Relaxed structures from a DFT study of an ordered monolayer of the thiol C12H23F3S (R-SH → RS* + H*, R = 12,12,12-trifluorododecyl, H* on a surface anion) on bare wurtzite ZnO(10-10)

They can include metastable forms, forms that only their symmetry keeps from distorting, and reference structures, such as a clean host or a free molecule. Many lattices were held, and may come from another functional. Learned potentials proposed many of the starting structures, and made any amorphous part.

A slab (24 C, 6 F, 46 H, 24 O, 2 S and 24 Zn atoms), relaxed in rev-vdW-DF2 with the first 24 atoms held:
126
Lattice="9.677 0 0 0 5.1962 0 0 0 48" pbc="T T F"
O 1.611 1.972 1
O 4.837 1.972 1
O 8.062 1.972 1
Zn 1.607 0.163 1.344
Zn 4.833 0.163 1.344
Zn 8.059 0.163 1.344
Zn 3.224 2.578 1.815
Zn 6.45 2.578 1.815
Zn 9.676 2.578 1.815
O 3.22 4.541 1.964
O 6.446 4.541 1.964
O 9.671 4.541 1.964
O 0.003 1.941 3.765
O 3.228 1.941 3.765
O 6.454 1.941 3.765
Zn -0.001 5.179 3.878
Zn 3.225 5.179 3.878
Zn 6.45 5.179 3.878
Zn 1.616 2.556 4.675
Zn 4.841 2.556 4.675
Zn 8.067 2.556 4.675
O 1.612 4.53 4.758
O 4.838 4.53 4.758
O 8.064 4.53 4.758
O 1.671 1.944 6.575
O 8.007 1.937 6.581
O 4.846 1.955 6.637
Zn 1.631 5.165 6.64
Zn 4.86 5.164 6.651
Zn 8.036 5.151 6.653
Zn 9.675 2.537 7.45
O 0.013 4.516 7.537
Zn 3.235 2.539 7.636
O 3.237 4.534 7.625
Zn 6.453 2.539 7.673
O 6.439 4.537 7.653
O 0.019 1.879 9.271
Zn 9.56 5.124 9.414
Zn 3.274 5.186 9.453
O 6.48 1.939 9.598
O 3.203 1.96 9.581
Zn 6.558 5.139 9.561
O 1.636 4.489 10.412
Zn 1.502 2.419 10.481
Zn 8.188 2.55 10.488
O 4.844 4.448 10.457
O 8.103 4.481 10.46
Zn 4.882 2.433 10.691
H 1.6 4.845 11.326
H 4.772 4.94 11.34
S 0.011 1.979 12.263
H 0.08 4.393 12.55
S 4.423 1.375 12.654
H 6.785 0.879 13.097
C 0.148 3.534 13.232
H 2.293 3.296 13.466
C 5.935 1.236 13.703
H 6.647 3.279 13.709
H 8.926 3.584 13.862
H 1.879 0.458 14.037
C 1.408 3.542 14.085
H 5.693 0.443 14.432
C 6.288 2.527 14.439
H 1.338 2.731 14.833
C 1.641 4.88 14.787
H 5.369 2.949 14.888
H 8.251 1.862 15.101
H 0.71 0.016 15.289
H 3.679 4.402 15.307
C 7.335 2.308 15.539
H 8.022 4.369 15.574
H 3.461 1.643 15.693
C 2.772 4.796 15.808
H 6.952 1.56 16.26
C 7.695 3.592 16.292
C 3.101 0.937 16.465
H 2.508 4.055 16.587
H 6.781 4 16.77
H 2.172 1.383 16.877
H 0.003 2.962 16.885
H 5.055 0.345 17.178
H 9.523 0.24 17.31
C 8.779 3.403 17.356
H 4.893 2.835 17.461
C 4.135 0.814 17.582
H 8.437 2.663 18.105
C 9.166 4.705 18.061
C 4.494 2.147 18.232
H 3.757 0.116 18.355
H 8.259 5.16 18.509
H 3.572 2.629 18.616
H 1.455 4.062 18.704
H 6.408 1.491 18.998
H 1.332 1.354 19.063
C 0.553 4.53 19.146
H 6.345 3.995 19.184
C 5.504 2.014 19.37
C 0.943 0.648 19.823
H 0.189 3.818 19.911
C 5.906 3.357 19.975
H 0.034 1.13 20.238
H 5.08 1.364 20.161
H 4.999 3.885 20.326
H 2.896 0.038 20.544
H 7.805 2.703 20.794
H 7.783 0.01 20.935
C 1.964 0.481 20.948
H 2.76 2.501 20.948
C 6.893 3.227 21.134
C 2.279 1.8 21.655
C 7.272 4.596 21.699
H 1.576 4.954 21.686
H 6.452 2.611 21.937
H 1.334 2.269 21.975
H 6.373 5.147 22.02
H 4.129 1.124 22.61
F 9.319 3.788 22.636
F 4.198 3.757 22.761
C 3.172 1.6 22.881
C 8.185 4.525 22.896
F 8.612 0.575 23.276
H 2.683 0.942 23.617
C 3.51 2.883 23.589
F 2.404 3.562 24.018
F 7.588 3.952 23.976
F 4.305 2.684 24.676

A slab (24 C, 6 F, 46 H, 24 O, 2 S and 24 Zn atoms), relaxed in rev-vdW-DF2 with the first 24 atoms held:
126
Lattice="9.677 0 0 0 5.1962 0 0 0 48" pbc="T T F"
O 1.611 1.972 1
O 4.837 1.972 1
O 8.062 1.972 1
Zn 1.607 0.163 1.344
Zn 4.833 0.163 1.344
Zn 8.059 0.163 1.344
Zn 3.224 2.578 1.815
Zn 6.45 2.578 1.815
Zn 9.676 2.578 1.815
O 3.22 4.541 1.964
O 6.446 4.541 1.964
O 9.671 4.541 1.964
O 0.003 1.941 3.765
O 3.228 1.941 3.765
O 6.454 1.941 3.765
Zn -0.001 5.179 3.878
Zn 3.225 5.179 3.878
Zn 6.45 5.179 3.878
Zn 1.616 2.556 4.675
Zn 4.841 2.556 4.675
Zn 8.067 2.556 4.675
O 1.612 4.53 4.758
O 4.838 4.53 4.758
O 8.064 4.53 4.758
O 1.568 1.939 6.57
O 4.896 1.931 6.582
O 8.062 1.955 6.634
Zn 1.601 5.162 6.642
Zn 4.869 5.145 6.653
Zn 8.048 5.163 6.655
Zn 3.233 2.526 7.462
O 3.217 4.507 7.542
Zn 0.003 2.545 7.612
O 9.672 4.541 7.641
Zn 6.452 2.533 7.669
O 6.468 4.532 7.654
O 3.197 1.859 9.282
Zn 3.352 5.104 9.422
Zn 9.658 0.002 9.471
O 0.06 1.973 9.548
O 6.438 1.929 9.589
Zn 6.336 5.129 9.562
O 1.61 4.499 10.447
Zn 1.727 2.444 10.51
Zn 4.711 2.495 10.49
O 4.805 4.424 10.459
O 8.066 4.493 10.475
Zn 8.081 2.45 10.618
H 1.706 4.866 11.354
H 8.039 4.959 11.363
S 3.166 1.811 12.247
S 8.358 1.567 12.678
H 6.322 2.925 12.817
H 3.749 4.041 12.973
H 1.292 4.073 13.406
C 3.275 3.178 13.47
C 6.962 2.41 13.554
H 6.342 1.631 14.028
C 1.97 3.59 14.138
H 8.145 4.135 14.093
H 3.978 2.806 14.234
H 1.426 2.704 14.512
H 5.746 4.714 14.486
C 7.469 3.413 14.585
H 2.917 0.183 14.889
H 0.458 0.528 15.225
H 8.075 2.882 15.345
C 6.321 4.168 15.26
C 2.282 4.56 15.282
H 5.613 3.446 15.711
H 7.504 0.667 15.905
H 2.9 4.033 16.037
C 1.063 5.169 15.969
H 5.064 1.266 16.181
C 6.778 5.15 16.337
H 0.409 4.366 16.361
H 2.169 1.675 16.714
C 5.614 0.716 16.972
C 1.474 0.906 17.108
H 9.409 2.185 17.063
H 7.329 4.6 17.126
H 4.886 5.19 17.388
H 6.769 2.415 17.656
C 0.308 1.601 17.807
H 2.06 0.333 17.855
H 4.322 3 17.891
C 6.038 1.693 18.067
H 9.283 0.844 18.206
H 1.491 3.256 18.542
C 4.863 2.45 18.686
H 6.576 1.141 18.863
C 0.758 2.525 18.937
H 8.761 3.89 18.861
H 4.134 1.721 19.092
H 5.991 4.162 19.388
C 9.287 3.27 19.614
H 3.54 4.707 19.641
H 1.309 1.931 19.695
C 5.275 3.42 19.793
H 8.537 2.548 19.987
C 4.086 4.142 20.424
H 0.837 4.868 20.395
H 5.821 2.869 20.58
H 8.133 0.397 20.68
H 3.37 3.388 20.805
C 0.073 4.159 20.767
H 5.129 0.69 21.193
C 8.608 4.932 21.427
H 2.68 1.125 21.476
H 0.582 3.536 21.529
C 4.471 5.083 21.566
H 7.833 4.228 21.768
C 3.221 0.496 22.205
H 0.147 1.333 22.295
H 5.043 4.531 22.329
F 7.232 2.057 22.44
H 2.533 4.896 22.534
C 9.094 0.571 22.613
F 4.392 2.353 23.157
C 7.979 1.295 23.319
C 3.49 1.353 23.415
H 9.588 5.132 23.369
F 2.338 1.978 23.842
F 7.103 0.446 23.927
F 8.444 2.155 24.272
F 3.971 0.641 24.467

A slab (24 C, 6 F, 46 H, 24 O, 2 S and 24 Zn atoms), relaxed in rev-vdW-DF2 with the first 24 atoms held:
126
Lattice="-6.4513 5.1962 0 -3.2257 -5.1962 0 0 0 48" pbc="T T F"
O -4.84 -3.225 1
O -8.066 1.972 1
O -4.84 1.972 1
Zn -8.07 0.163 1.344
Zn -4.844 0.163 1.344
Zn -1.618 0.163 1.344
Zn -3.227 -2.618 1.815
Zn -6.453 2.578 1.815
Zn -3.227 2.578 1.815
O -6.457 -0.655 1.964
O -3.231 -0.655 1.964
O -6.457 4.541 1.964
O -3.223 -3.256 3.765
O -6.449 1.941 3.765
O -3.223 1.941 3.765
Zn -6.452 -0.017 3.878
Zn -3.227 -0.017 3.878
Zn -6.452 5.179 3.878
Zn -4.836 -2.64 4.675
Zn -8.061 2.556 4.675
Zn -4.836 2.556 4.675
O -8.065 -0.666 4.758
O -4.839 -0.666 4.758
O -1.613 -0.666 4.758
O -4.836 -3.223 6.64
Zn -8.052 -0.019 6.635
Zn -1.63 -0.008 6.637
O -4.814 1.92 6.581
O -8.106 1.958 6.582
Zn -4.848 -0.066 6.658
Zn -6.451 2.555 7.48
Zn -3.223 -2.617 7.638
O -6.475 -0.709 7.585
O -3.216 -0.628 7.636
O -6.452 4.547 7.572
Zn -3.243 2.5 7.656
O -6.477 1.88 9.303
Zn -3.245 -5.166 9.39
Zn -6.364 -0.09 9.455
Zn -3.316 -0.059 9.547
O -3.189 -3.217 9.564
O -3.281 1.947 9.604
O -8.095 -0.713 10.404
O -1.59 -0.721 10.381
O -4.868 -0.692 10.482
Zn -7.978 2.441 10.502
Zn -4.963 2.378 10.51
Zn -4.876 -2.611 10.692
H -8.127 -0.393 11.332
H -1.461 -0.212 11.252
S -6.474 2.342 12.34
H -5.996 -0.048 12.494
H -3.452 0.353 12.532
S -4.446 -3.82 12.579
H -8.436 0.05 13.198
C -6.351 0.719 13.204
C -2.79 0.75 13.32
H -1.924 -1.159 13.83
H -3.309 1.595 13.805
C -7.638 0.324 13.917
H -5.552 0.874 13.945
H -6.941 -1.679 14.345
H -4.378 -1.331 14.283
C -2.46 -0.337 14.34
H -8.042 1.195 14.463
C -7.398 -0.831 14.892
H -6.165 3.525 14.86
C -3.697 -0.898 15.039
H -1.755 0.07 15.09
H -4.248 -0.075 15.537
H -2.818 -2.791 15.581
H -6.647 -0.518 15.642
C -5.434 3.883 15.608
H -5.262 -2.995 16.021
C -3.363 -1.966 16.077
H -4.598 1.957 16.125
H -5.914 4.74 16.118
H -7.076 1.799 16.53
C -5.146 2.779 16.626
C -4.595 -2.535 16.775
H -2.669 -1.549 16.833
H -5.178 -1.708 17.227
C -6.395 2.21 17.3
H -3.659 -4.374 17.42
H -4.456 3.163 17.401
H -5.514 0.312 17.845
H -2.895 0.535 17.785
H -6.957 3.031 17.788
C -4.261 -3.556 17.859
H -8.01 0.139 18.263
C -6.081 1.128 18.334
C -2.266 1.047 18.539
H -3.611 -3.083 18.621
H -2.894 1.868 18.938
C -7.317 0.547 19.024
H -5.402 1.543 19.103
H -1.336 -0.764 19.278
H -6.476 -1.382 19.526
H -7.867 1.362 19.532
H -3.814 -0.986 19.641
C -1.933 0.081 19.673
C -6.972 -0.537 20.045
H -5.661 3.642 20.143
C -3.174 -0.46 20.376
H -1.283 0.588 20.413
H -3.783 0.388 20.744
C -8.179 -1.055 20.829
H -6.229 -0.135 20.753
H -2.293 -2.269 21.174
H -8.716 -0.207 21.282
H -4.81 -2.34 21.52
C -2.853 -1.393 21.543
H -3.939 2.332 21.506
F -6.58 1.943 21.858
C -4.524 3.167 21.929
C -4.13 -1.856 22.242
H -2.197 -0.881 22.267
H -7.111 -1.526 22.673
H -4.665 -1 22.686
C -5.663 2.547 22.695
F -3.268 -3.987 22.895
C -3.897 -2.851 23.35
F -6.357 3.45 23.438
F -5.227 1.567 23.546
F -5.081 -3.264 23.906
F -3.13 -2.352 24.356

A slab (24 C, 6 F, 46 H, 24 O, 2 S and 24 Zn atoms), relaxed in rev-vdW-DF2 with the first 24 atoms held:
126
Lattice="9.677 0 0 0 5.1962 0 0 0 48" pbc="T T F"
O 1.611 1.972 1
O 4.837 1.972 1
O 8.062 1.972 1
Zn 1.607 0.163 1.344
Zn 4.833 0.163 1.344
Zn 8.059 0.163 1.344
Zn 3.224 2.578 1.815
Zn 6.45 2.578 1.815
Zn 9.676 2.578 1.815
O 3.22 4.541 1.964
O 6.446 4.541 1.964
O 9.671 4.541 1.964
O 0.003 1.941 3.765
O 3.228 1.941 3.765
O 6.454 1.941 3.765
Zn -0.001 5.179 3.878
Zn 3.225 5.179 3.878
Zn 6.45 5.179 3.878
Zn 1.616 2.556 4.675
Zn 4.841 2.556 4.675
Zn 8.067 2.556 4.675
O 1.612 4.53 4.758
O 4.838 4.53 4.758
O 8.064 4.53 4.758
O 4.805 1.939 6.588
O 8.102 1.943 6.581
O 1.62 1.952 6.62
Zn 8.072 5.161 6.644
Zn 1.627 5.163 6.652
Zn 4.818 5.151 6.652
Zn 6.456 2.535 7.498
Zn 0.007 2.545 7.611
Zn 3.225 2.538 7.639
O 0.006 4.538 7.618
O 3.216 4.534 7.641
O 6.457 4.519 7.562
O 6.485 1.887 9.347
O 0.001 1.96 9.526
Zn 3.328 5.137 9.545
Zn 6.356 5.116 9.45
Zn 0.017 5.186 9.46
O 3.262 1.93 9.56
Zn 4.963 2.592 10.38
O 1.617 4.462 10.431
O 8.079 4.458 10.404
Zn 8.044 2.429 10.545
O 4.864 4.484 10.482
Zn 1.649 2.453 10.628
H 1.582 4.947 11.321
H 7.896 4.911 11.274
S 6.836 1.533 12.249
S 1.3 1.414 12.6
H 3.697 1.118 12.998
H 3.575 3.573 13.179
H 8.797 3.566 13.324
C 2.858 1.557 13.566
H 8.523 1.106 13.863
C 7.672 1.803 13.859
C 3.191 2.975 14.029
C 8.176 3.205 14.166
H 7.33 3.91 14.273
H 2.692 0.91 14.443
H 2.267 3.476 14.375
H 6.962 1.464 14.633
H 5.122 2.405 14.812
H 5.108 4.901 14.903
H 0.455 4.989 15.038
H 0.205 2.472 15.248
C 4.221 2.94 15.163
C 9.038 3.164 15.433
C 4.632 4.308 15.708
C 9.586 4.517 15.878
H 3.812 2.332 15.994
H 3.728 4.871 16.011
H 8.749 0.004 16.119
H 8.457 2.716 16.263
H 6.471 3.616 16.618
H 6.522 0.939 16.691
H 1.893 1.067 16.797
H 1.688 3.74 16.836
C 5.576 4.199 16.907
C 0.832 4.396 17.09
C 6.018 0.349 17.481
C 1.351 0.539 17.608
H 5.082 3.609 17.705
H 5.127 0.94 17.771
H 0.493 1.191 17.865
H 0.295 3.876 17.909
H 7.834 4.805 18.394
H 7.935 2.132 18.456
H 3.298 2.283 18.618
H 3.136 4.96 18.557
C 6.953 0.214 18.683
C 2.262 0.39 18.825
C 7.423 1.553 19.25
C 2.746 1.721 19.398
H 6.543 2.16 19.541
H 6.444 4.835 19.482
H 1.725 5.027 19.615
H 1.871 2.351 19.653
H 9.243 0.807 20.154
H 9.365 3.307 20.299
H 4.51 0.931 20.378
C 8.354 1.394 20.452
H 4.7 3.43 20.486
C 3.629 1.55 20.634
C 8.802 2.727 21.053
H 7.847 0.797 21.231
C 4.09 2.881 21.228
H 7.918 3.334 21.317
H 3.076 0.979 21.403
H 3.214 3.516 21.44
H 0.907 1.955 22.052
F 1.107 4.625 22.075
H 5.817 2.105 22.322
C 9.669 2.519 22.297
F 6.047 4.767 22.31
C 4.896 2.68 22.513
C 0.422 3.801 22.951
H 9.13 1.935 23.061
C 5.305 3.97 23.164
H 4.313 2.116 23.259
F 9.042 4.537 23.414
F 4.231 4.729 23.551
F 1.258 3.592 24.008
F 6.074 3.775 24.272

A slab (12 C, 3 F, 23 H, 16 O, 1 S and 16 Zn atoms), relaxed in rev-vdW-DF2 with the first 16 atoms held:
71
Lattice="6.4513 0 0 0 5.1962 0 0 0 48" pbc="T T F"
O 1.611 1.972 1
O 4.837 1.972 1
Zn 1.607 0.163 1.344
Zn 4.833 0.163 1.344
Zn 3.224 2.578 1.815
Zn 6.45 2.578 1.815
O 3.22 4.541 1.964
O 6.446 4.541 1.964
O 0.003 1.941 3.765
O 3.228 1.941 3.765
Zn 3.225 5.179 3.878
Zn 6.45 5.179 3.878
Zn 1.616 2.556 4.675
Zn 4.841 2.556 4.675
O 1.612 4.53 4.758
O 4.838 4.53 4.758
O 1.68 1.946 6.596
O 4.792 1.939 6.591
Zn 4.811 5.152 6.649
Zn 1.645 5.161 6.656
Zn 0.008 2.537 7.463
O 0.007 4.519 7.538
Zn 3.241 2.538 7.685
O 3.224 4.537 7.676
O 0.004 1.891 9.3
Zn 6.331 5.123 9.407
Zn 3.348 5.145 9.575
O 3.259 1.952 9.654
O 1.594 4.491 10.408
Zn 1.532 2.418 10.464
Zn 4.995 2.574 10.542
O 4.885 4.496 10.503
H 1.482 4.862 11.31
S 0.135 1.862 12.289
H 2.554 3.57 12.748
H 0.1 4.179 13.023
C 0.519 3.247 13.437
C 2.017 3.373 13.699
H 4.307 4.981 13.908
H 2.412 2.407 14.063
H 1.889 0.231 14.356
H 6.437 3.038 14.379
C 2.352 4.482 14.697
C 3.856 4.68 14.874
H 4.32 3.709 15.14
H 6.197 0.932 15.235
H 3.76 1.493 15.668
H 1.89 4.251 15.676
C 4.197 0.515 15.948
C 5.695 0.684 16.19
H 6.122 4.911 16.513
H 1.602 2.191 16.678
H 3.707 0.23 16.9
H 5.621 2.726 16.906
C 6.006 1.743 17.245
C 1.04 1.873 17.578
H 1.443 0.877 17.848
H 5.452 1.506 18.171
H 3.315 3.423 18.196
H 0.848 3.834 18.466
C 1.289 2.852 18.723
C 2.764 3.041 19.073
H 3.222 2.07 19.332
H 0.739 2.507 19.618
F 5.104 4.754 19.602
H 2.488 4.994 20.004
C 2.925 4.01 20.247
C 4.356 4.249 20.643
F 4.987 3.103 21.05
H 2.401 3.634 21.141
F 4.465 5.148 21.666

A slab (12 C, 3 F, 23 H, 16 O, 1 S and 16 Zn atoms), relaxed in rev-vdW-DF2 with the first 16 atoms held:
71
Lattice="6.4513 0 0 0 5.1962 0 0 0 48" pbc="T T F"
O 1.611 1.972 1
O 4.837 1.972 1
Zn 1.607 0.163 1.344
Zn 4.833 0.163 1.344
Zn 3.224 2.578 1.815
Zn 6.45 2.578 1.815
O 3.22 4.541 1.964
O 6.446 4.541 1.964
O 0.003 1.941 3.765
O 3.228 1.941 3.765
Zn 3.225 5.179 3.878
Zn 6.45 5.179 3.878
Zn 1.616 2.556 4.675
Zn 4.841 2.556 4.675
O 1.612 4.53 4.758
O 4.838 4.53 4.758
O 1.616 1.944 6.605
O 4.838 1.934 6.584
Zn 4.839 5.147 6.655
Zn 1.615 5.152 6.656
Zn 3.246 2.54 7.571
Zn 6.433 2.54 7.563
O 3.231 4.529 7.618
O 6.45 4.528 7.612
O 3.257 1.923 9.483
O 6.414 1.918 9.469
Zn 0.058 5.137 9.515
Zn 3.178 5.14 9.52
Zn 1.603 2.68 10.142
O 4.841 4.424 10.41
O 1.617 4.53 10.483
Zn 4.836 2.433 10.648
H 4.879 4.92 11.304
H 2.634 0.815 12.645
S 5.029 1.317 12.592
H 2.599 3.311 12.741
C 3.335 1.345 13.314
C 2.827 2.74 13.665
H 0.709 4.574 14
H 0.803 2.068 14.052
H 3.419 0.737 14.231
H 3.628 3.305 14.177
C 1.583 2.668 14.554
C 1.002 4.032 14.92
H 5.453 3.342 15.335
H 5.474 0.7 15.42
H 1.78 4.65 15.408
H 1.841 2.121 15.483
C 6.246 3.918 15.849
C 5.693 0.071 16.304
H 3.639 4.649 16.592
H 0.07 3.32 16.741
H 0.025 0.613 16.869
H 3.655 1.941 16.897
C 4.446 5.135 17.176
C 3.937 1.268 17.731
H 4.661 4.452 18.017
H 1.942 0.55 18.153
H 4.76 1.784 18.264
H 1.912 3.066 18.388
C 2.753 1.091 18.678
C 2.208 2.41 19.227
H 3.055 0.441 19.521
H 0.203 1.642 19.613
F 6.433 4.284 19.676
H 3.004 2.94 19.781
C 1.007 2.177 20.147
C 0.403 3.442 20.684
H 1.284 1.556 21.013
F 1.282 4.167 21.446
F 5.758 3.203 21.466

A slab (12 C, 3 F, 23 H, 16 O, 1 S and 16 Zn atoms), relaxed in rev-vdW-DF2 with the first 16 atoms held:
71
Lattice="-3.2257 5.1962 0 -3.2257 -5.1962 0 0 0 48" pbc="T T F"
O -4.84 1.972 1
O -1.615 1.972 1
Zn -4.844 0.163 1.344
Zn -1.618 0.163 1.344
Zn -3.227 -2.618 1.815
Zn -3.227 2.578 1.815
O -3.231 -0.655 1.964
O -3.231 4.541 1.964
O -3.223 -3.255 3.765
O -3.223 1.941 3.765
Zn -3.227 -0.017 3.878
Zn -3.227 5.179 3.878
Zn -4.836 2.556 4.675
Zn -1.61 2.556 4.675
O -4.839 -0.666 4.758
O -1.613 -0.666 4.758
Zn -1.604 -0.019 6.646
O -4.818 1.936 6.591
O -1.642 1.96 6.599
Zn -4.852 -0.046 6.654
Zn -3.222 -2.604 7.497
O -3.214 -0.61 7.628
O -3.242 4.488 7.587
Zn -3.239 2.505 7.656
O -3.235 -3.291 9.315
Zn -6.368 -0.063 9.448
Zn -3.314 -0.025 9.527
O -3.257 1.97 9.647
Zn -1.744 -2.77 10.549
Zn -4.749 -2.597 10.469
O -4.858 -0.668 10.46
O -1.605 -0.7 10.462
H -1.531 -0.298 11.355
S -3.307 -3.259 12.298
H -3.343 -0.889 12.871
H -2.469 3.657 12.882
C -3.627 -1.815 13.396
C -5.099 -1.75 13.792
H -2.199 2.46 14.174
H -2.983 -1.933 14.282
H -0.972 -0.304 14.252
H -5.023 0.306 14.46
C -5.382 -0.671 14.838
C -0.416 -0.561 15.174
H -4.017 3.645 15.502
H -2.772 0.85 15.674
H -4.808 -0.886 15.76
H -3.565 -3.729 15.921
C -0.718 0.478 16.252
C -2.203 0.595 16.59
H -2.583 -0.394 16.915
H -4.523 2.124 17.098
H -0.151 0.23 17.171
H -2.08 2.61 17.374
C -2.494 1.628 17.678
C -3.981 1.781 18
H -4.403 0.791 18.251
H -1.95 1.347 18.601
H -3.064 -1.938 18.683
H -3.824 3.743 18.899
C -4.232 2.747 19.157
C -2.479 -2.312 19.542
H -2.887 -3.305 19.801
H -3.659 2.408 20.04
F -4.862 -0.636 20.18
H -2.258 -0.359 20.502
C -2.649 -1.365 20.734
C -4.078 -1.19 21.169
F -4.674 -2.379 21.506
H -2.091 -1.739 21.609
F -4.194 -0.367 22.253

A slab (24 C, 6 F, 46 H, 40 O, 2 S and 40 Zn atoms), relaxed in rev-vdW-DF2 with the first 40 atoms held:
158
Lattice="3.2257 10.3924 0 -6.4513 5.1962 0 0 0 48" pbc="T T F"
O -1.615 1.972 1
O -4.84 7.168 1
O -1.615 7.168 1
O 1.611 7.168 1
O -1.615 12.364 1
Zn -4.844 5.359 1.344
Zn -1.618 5.359 1.344
Zn 1.607 5.359 1.344
Zn -1.618 10.555 1.344
Zn 1.607 10.555 1.344
Zn -0.001 2.578 1.815
Zn -3.227 7.774 1.815
Zn -0.001 7.774 1.815
Zn -3.227 12.97 1.815
Zn -0.001 12.97 1.815
O -3.231 4.541 1.964
O -0.005 4.541 1.964
O -3.231 9.737 1.964
O -0.005 9.737 1.964
O -3.231 14.933 1.964
O 0.003 1.941 3.765
O -3.223 7.137 3.765
O 0.003 7.137 3.765
O -3.223 12.333 3.765
O 0.003 12.333 3.765
Zn -3.227 5.179 3.878
Zn -0.001 5.179 3.878
Zn -3.227 10.376 3.878
Zn -0.001 10.376 3.878
Zn -3.227 15.572 3.878
Zn -1.61 2.556 4.675
Zn -4.836 7.752 4.675
Zn -1.61 7.752 4.675
Zn 1.616 7.752 4.675
Zn -1.61 12.948 4.675
O -4.839 4.53 4.758
O -1.613 4.53 4.758
O -4.839 9.726 4.758
O -1.613 9.726 4.758
O 1.612 9.726 4.758
O -1.558 1.932 6.592
Zn -1.586 5.152 6.645
O -1.607 7.132 6.571
O 1.625 7.142 6.637
O -4.903 7.16 6.603
Zn -1.613 10.364 6.644
O -1.632 12.338 6.576
Zn 1.594 5.149 6.663
Zn -4.88 5.174 6.654
Zn 1.626 10.341 6.661
O -3.223 4.535 7.521
Zn -3.246 7.768 7.479
Zn 0.019 12.954 7.471
Zn -0.026 7.707 7.579
O -0.014 9.686 7.574
O -3.218 9.755 7.606
Zn -3.19 12.968 7.604
Zn -0.017 2.522 7.714
O -0.012 4.528 7.659
O -3.236 14.951 7.666
O -3.239 7.114 9.309
O 0.022 12.316 9.307
Zn -3.336 5.148 9.384
Zn 0.091 10.371 9.42
O -0.06 7.103 9.547
Zn -3.312 10.332 9.5
O -3.159 12.308 9.548
Zn 0.069 5.091 9.569
O -0.028 2.002 9.704
Zn -3.227 15.568 9.65
Zn 1.626 7.887 10.14
O -4.819 4.522 10.387
O -1.581 9.694 10.421
O -1.664 4.49 10.471
Zn -1.713 7.652 10.468
Zn -4.712 7.761 10.541
O -4.822 9.693 10.484
O 1.574 9.73 10.469
Zn -1.496 13.003 10.467
Zn -1.754 2.421 10.593
H -1.512 10.083 11.321
H -1.787 4.911 11.352
S -3.049 7.045 12.283
S -0.148 12.258 12.299
H -3.875 9.896 12.535
H -4.972 4.473 12.576
H -2.719 3.896 13.459
C -4.877 3.956 13.547
H -1.781 8.752 13.468
C -3.85 9.435 13.538
C -3.558 3.191 13.576
H -5.983 6.507 13.592
H 1.787 6.919 13.58
C -2.796 8.337 13.581
H -2.502 13.643 13.628
H -4.849 8.976 13.669
H -2.824 7.807 14.549
H -2.639 10.969 14.477
H -0.198 13.075 14.545
H 0.736 5.916 14.592
C -6.043 6.007 14.58
C 1.736 6.394 14.556
C -3.638 10.505 14.607
H 2.648 10.7 14.604
H -0.583 3.436 14.673
C -4.917 4.978 14.687
H -3.953 5.522 14.699
H 0.822 9.044 14.703
H -3.635 10.041 15.611
C 0.493 1.855 15.696
H -1.586 2.431 15.728
C -0.597 2.922 15.655
H -4.987 4.46 15.664
C 1.849 7.409 15.691
H -4.967 7.545 15.652
H -0.231 8.004 15.676
C 0.767 8.487 15.66
H -3.605 13.086 15.66
H -1.531 5.566 15.81
H -0.16 11.123 15.907
H 0.534 4.438 16.707
H -5.994 6.542 16.677
H 1.804 6.874 16.661
C -0.458 3.951 16.777
H -2.544 4.544 16.835
C -1.547 5.023 16.776
C 0.879 9.463 16.83
H 1.874 9.947 16.81
C -0.207 10.537 16.846
H -1.206 10.06 16.852
H -2.493 7.652 17.002
H -1.148 13.156 17.187
H -0.46 3.427 17.753
H 0.849 8.895 17.781
C -1.396 6.023 17.923
H -0.406 6.513 17.854
H -3.484 6.601 18.028
C -2.496 7.087 17.952
C -0.084 11.475 18.047
H 0.91 11.964 18.029
F -3.575 9.824 18.11
H -2.171 12.053 18.123
C -1.181 12.539 18.103
F -5.407 4.902 18.37
H -1.393 5.475 18.885
H -1.363 8.617 19.02
H -0.107 10.879 18.979
C -2.308 8.057 19.121
H -3.291 3.589 19.304
C -3.413 9.071 19.252
C -1.025 13.436 19.333
F -4.627 8.496 19.51
C -2.113 14.468 19.468
F -3.355 13.911 19.608
H -2.265 7.512 20.079
F -3.172 9.962 20.265
H -1.037 12.837 20.258
F -5.145 4.889 20.552
